Simulation summary

| Compound | Symmetry | System | Functional | Remark | Result | observed |
|---|---|---|---|---|---|---|
| zinc-blende InAs | F-43m | Ta on In's site, charge +2, no free-carrier scattering, 1e20 defects/cm³ | PBEsol (partly with r2SCAN force constants) + T-matrix and Boltzmann transport | the same calculation in r2SCAN missed its lab check on dopants that give free carriers; the defect's scattering is probably a little low; the change in the bonds probably reaches beyond the atoms calculated; from a small supercell, whose images affect the defect strongly; the host's gap nearly or wholly closes in this functional | mean phonon scattering rate at 0.5 THz due solely to defect-induced IFC changes 0.25 ns⁻¹; mean phonon scattering rate at 1 THz due solely to defect-induced IFC changes 15 ns⁻¹; mean phonon scattering rate at 1.5 THz due solely to defect-induced IFC changes 62 ns⁻¹; mean phonon scattering rate at 2 THz due solely to defect-induced IFC changes 67 ns⁻¹ | - |
| gaseous PHF2⁺ | - | doublet, cation of: difluorophosphine | ωB97X-D3(BJ) | - | d(P–H) 1.422 Å; distance from the phosphorus centre to a ligand fluorine atom 1.511 Å; angle subtended at P by two F atoms 109 degrees; F–P–H angle 108 degrees | - |
| Σ21 (541)[-111] symmetric tilt grain boundary in CsCl-type NiAl | - | - | r2SCAN + Landauer transport | this method missed its lab check on pure metals' clean boundaries | RA 0.639 fΩ m²; mean electron reflectivity 39.9 %; specific Landauer conductance (per unit area) 0.6243 ×10¹⁵ S/m² | - |
| an N vacancy in a stack of orthorhombic Hf0.5Zr0.5O2 between TiN(111) electrodes | - | 3.5 Å inside the electrode from interface 1, at a site bonded to 6 Ti, 6.3×10¹³ per cm² | DFT (r2SCAN) | one site in one model | shortest Ti–Ti interatomic distance across the vacancy 3.09 Å | - |
| zinc-blende AlP | F-43m | Y on Al's site, neutral | PBEsol (partly with r2SCAN force constants) + T-matrix | not checked against measurements; from a small supercell, whose images affect the defect strongly | phonon-scattering resonance frequency f_res 1.8 THz | - |
| 4H-SiC | - | Ge atom occupying a C lattice site (GeC), 4H structure, defect on C_h with net charge +2 and 2 unpaired electrons, carrier scattering not included, 1e20 defects per cm³, mean over crystal directions | PBEsol (partly with r2SCAN force constants) + T-matrix and Boltzmann transport | the same calculation in r2SCAN missed its lab check on dopants that give free carriers; the defect's scattering is probably a little low; leaves out scattering by the defect's spin or reorientation; rough, as its electronic state depends on the k-points; the force constants are rough; sensitive to a small gap between the defect's levels | suppression of the phonon thermal conductivity at room temperature 79 %; defect contribution to the thermal resistivity at room temperature 8.8 m K/kW | - |
| Al–ligand bond breaking on Al-terminated Al3Ti(110) (Al(CH3CH(CH2)CH3)(CH3)* → Al(CH3CH(CH2)CH3)* + CH3*) | - | - | r2SCAN+rVV10//rev-vdW-DF2 | this method puts whole depositions too far uphill | reaction energy with each species adsorbed separately 0.07 eV | - |
| an isolated pair of neutral Ne and Pt atoms | - | lowest electronic state found, relative to the separate atoms | scalar-relativistic LDA | not checked against measurements; lacks spin-orbit coupling, which matters here | interaction energy at a separation of 1.5 Å 6.227 eV; interaction energy at a separation of 1.6 Å 3.587 eV; interaction energy at a separation of 1.8 Å 1.216 eV; interaction energy at a separation of 2 Å 0.499 eV; interaction energy at a separation of 2.2 Å 0.190 eV; interaction energy at a separation of 2.4 Å 0.014 eV | - |
| [Co(C2H4O7P2)(H2O)4]²⁻ in aqueous solution | - | octahedral, quartet, ligand bound by 2 phosphoryl O, protonated at alcohol O; ligand, in any protonation state: 1-hydroxyethane-1,1-diphosphonate | B3LYP-D4/C-PCM with 12 explicit outer waters | - | mean length of the Co–O bonds to the ligand's phosphoryl donors 2.063 Å; average cobalt–water bond length 2.178 Å; count of donated hydrogen bonds to outer-sphere water 4; number of hydrogen bonds donated to the solute by outer-shell water molecules 14 | - |
| Ru(0001)-supported Sn3 cluster | - | lowest-energy structure lying parallel to the surface | r2SCAN+rVV10 | the program warned about an electronic state | minimum Sn-Sn interatomic distance in the cluster 3.13 Å; closest contact with a surface Ru atom 2.66 Å; net Bader charge of the cluster 0.84 e; net Hirshfeld spin moment of the cluster 0.0 μB; metal–support adhesion energy of the whole cluster, with the free cluster held in its adsorbed shape (positive if bound) 9.39 eV | - |
| zinc-blende GaP | - | S atom occupying a P lattice site (SP) | r2SCAN with HSE06 band edges | may be too deep; only probably shallow; this method missed its lab check | (0/+1) defect level above the top of the valence band 2.25 eV; (0/+1) defect level below the bottom of the conduction band 0.01 eV | GaP (F-43m): defect level below the conduction band = 104.2 meV (for S, donor); GaP (zincblende, F-43m): defect level below the conduction band = 104.1 meV (for S, donor, on P site) |
| acid attack by aqueous H3O⁺ on the silicon nitride model cluster SiH(OH)2-NHSiH3 with hydrolysis of its Si–N bond | - | 1 M etchant, 3 more waters treated explicitly, associative channel | ωB97M-V/SMD//B3LYP-D4 | this method missed its lab check; the vibrations don't confirm a saddle | Gibbs free energy change at 25 °C from the separated reactants to transition state 1 (Si-O bond-forming step) 38.1 kJ mol⁻¹ | - |
| methylated amorphous SiO2 as a model for SiOCH, with 2.8 Si–CH3 nm⁻² and 1.4 OH nm⁻² | - | HfCl4 adsorbed, at a gas pressure of 10 Pa, in a 1.45 nm² simulation cell | transition-state theory on ωB97M-V//r2SCAN+rVV10 | not checked against measurements; one patch of a glass that a learned potential made; the slab may have a lower form | log₁₀ of the equilibrium fractional surface coverage of the undissociated molecule at 250 °C, reactions excluded -3.1 | - |
| uncovered, distorted (100) face of TaN in its cubic phase | - | surface Ta atom (bonded to 5 N, and to O of the adsorbate; 0.6 Å below the adsorbate-free surface's top heavy atom; one of 2 alike) beside reacted HCOOH (split into CHO2 (on Ta) and H (on N)), surface coverage 0.65 nm⁻² | r2SCAN+rVV10 | the thin slab distorts; the surface is metastable, as it has a lower form; other products may be lower | min. Ta-N bond distance 2.21 Å; longest Ta-N bond distance 2.33 Å; substrate–adsorbate bond distance d(Ta–O) 2.15 Å | - |
| Mo(110), with half a layer of O in threefold hollows (2×1) | - | Cl atom (bonded to 3 Mo of the surface) of reacted MoOCl4 (split into Cl3MoO (on Mo and O) and Cl (on Mo)), coverage 0.89 per nm² | r2SCAN ΔSCF on r2SCAN+rVV10 geometries | not checked against measurements; other products may be lower | Cl 2p3/2 XPS chemical shift referenced to Cl bonded to Mo in the free MoOCl4 molecule after addition of the adsorbate-free surface's work function -1.82 eV; initial-state contribution to the Cl 2p3/2 core-level shift relative to Cl bonded to Mo in gas-phase MoOCl4, with the work function of the adsorbate-free surface added 0.49 eV; final-state component ΔE_final of the Cl 2p3/2 shift from Cl bonded to Mo in MoOCl4 gas, after addition of the work function of the surface without adsorbate -2.31 eV | - |
| aqueous cleavage of the Si-O bond of Si(CH(CH3)2)(OH)2-OSiH3 (a cluster model of a low-k film or a silane's monolayer) by OH⁻ | - | 1 M etchant, 3 more waters treated explicitly, associative channel | PBE0-D3(BJ)/SMD//B3LYP-D4 | this method missed its lab check; the change with temperature is unreliable | per-bond log10 TST rate (rate in s⁻¹) for 1 M etchant at T = 80 °C 3.2 | - |